Calculated properties

Formula & Symmetry & System & Theory & Remark & Result \\
\hline
one Hf atom on defect-free freestanding single-layer InSe & - & - & r²SCAN+rVV10 & this method missed its lab check; the atom pulls one of the sheet's from its place; a lower state that displaces an atom of the sheet isn't counted & binding energy (at its deepest site, against the free atom, positive if bound) 4.65 eV; energy relative to bulk Hf (at its deepest site) 2.04 eV \\
Al & Fm$\bar{3}$m, no. 225 & pair formed by an off-center S_Al substitutional defect and an interstitial O atom, supercell of 108 sites, d(O–S) = 4.99 Å, no host neighbors in common, CN(O–Al) = 4, CN(S–Al) = 5 & RPBE on rescaled r²SCAN geometries & not checked against measurements; takes r2SCAN's k-mesh correction, which is too large for this functional; may include binding to the vacancy beside S; may not be converged with the k-mesh & binding energy (positive if they attract) 0.079 eV \\
one Hf atom on free-standing pristine monolayer 1H-WS2 & - & - & RPBE on r²SCAN+rVV10 geometries & the same calculation in r2SCAN+rVV10 missed its lab check; a lower state that displaces an atom of the sheet isn't counted & binding energy (at its deepest site, against the free atom, positive if bound) 1.33 eV \\
one Mn atom on a perfect, vacancy-free 1T-TiS$_2$ ML sheet (freestanding) & - & - & rev-vdW-DF2 on r²SCAN+rVV10 geometries & the same calculation in r2SCAN+rVV10 missed its lab check & binding energy (at its deepest site, against the free atom, positive if bound) 3.48 eV; energy relative to the free atom (at the transition state for passing through) -1.50 eV \\